Crystal; Symmetry; Case; Theory; Remark; Trace of the relaxation volume tensor [Å³]
RuSi; Pm-3m; interstitial Br, most stable site, Br next to 2 Si and 4 Ru, host Si displaced off the lattice sites; DFT (r2SCAN); rough, from a coarse k-mesh; 34.4